LiCuTe (F$\bar{4}$3m, #216), Sb dopant on a Te site by r2SCAN+rVV10, against HSE06's band edges => depth of the impurity acceptor level above the top of the valence band 0.11 eV, depth of the defect's deepest level from the nearer band edge 0.11 eV
α-Mg$_2$C$_3$, B dopant on a C site by r2SCAN+rVV10, against HSE06's band edges => depth of the impurity acceptor level above the top of the valence band 0.73 eV, depth of the defect's deepest level from the nearer band edge 0.73 eV
Zn8Be4Sn5Si7N24 (P1), Li on Zn's site by r2SCAN, against HSE06's band edges => depth of the impurity acceptor level above the top of the valence band 0.64 eV, depth of the defect's deepest level from the nearer band edge 0.64 eV
T2-MgAl2C2 (P-3m1), Be on Al's site by a hydrogen-like model (on r2SCAN+rVV10's band mass) (remark: a hydrogen-like estimate) => depth of the impurity acceptor level above the top of the valence band 0.02 eV, depth of the defect's deepest level from the nearer band edge 0.02 eV